Q: What does r2SCAN+rVV10 give for the reaction H(g) + F* → HF(g) (abstraction by a radical) at a surface Si atom at a step's edge on 4H-SiC(000-1) with single-bilayer steps and hydrogen passivation everywhere but the reaction site (H on an adjacent Si, 2.62 nm² surface cell)?
A: The transition-state interatomic distance of the H–F bond made in the reaction is 1.09 Å, the TS bond length of the Si–F bond that is cleaved is 2.08 Å and the νi(TS), lower bound is 595 cm^-1.